Computed values

Zn₇S₃Se₄ (space group #160), selenium-site bismuth (Bi_Se) (site 2 of 4), sublattice concentration 1/12; MVS (remark: doubtful); M_tot per cell: 1.001 μB
In₂AlAs₂Sb (space group #119), arsenic-site silicon (Si_As), sublattice concentration 1/10; DFT-LDA (remark: doubtful: it includes the strain energy of another functional's geometry); substitution energy E_sub: 1.46 eV
GaBAs₂ (space group #156), neutral arsenic vacancy defect (v_As) (next to 1 B and 3 Ga), cell size N_atoms = 36; DFT (r2SCAN); average outward displacement of the defect's nearest neighbors: -0.259 Å; largest host-atom relaxation distance: 0.481 Å
Sc₂HfIr₃ (space group #123), (110) surface plane, film thickness 4.4 Å; DFT (r2SCAN); calculated Eg: 0.00 eV
Cu3Au-type VPt₃, platinum-site hafnium (Hf_Pt), sublattice concentration 1/24; PET-OMat-S (machine-learned potential); substitution energy E_sub: -1.13 eV
Pt₅S₂Se₃Te₅ (space group #156); optB88-vdW; mean density of states in a window of roughly ±0.4 eV centred on EF: 0.345 states/eV per atom
Rb₂MgCdF₆ (space group #225), cadmium-site mercury (Hg_Cd), sublattice concentration 1/4; r2SCAN+D4; calculated widest DOS gap near the Fermi level EF: 4.630 eV; calculated energy separation between the highest filled and lowest empty states: 4.630 eV
Mg₃RhPt₂ (space group #164), magnesium-site cadmium (Cd_Mg) (next to 4 Pt and 4 Rh), sublattice concentration 1/24; DFT (PBEsol); substitution energy E_sub: 0.89 eV